{"compound": "In₄PTe₃", "space_group": "Pm3̄m", "method": "DFT-LDA", "remark": "doubtful: the cell and its end members may not have kept one structure", "energy of mixing from InTe and InP in the Fm-3m structure [meV/atom]": 84.35}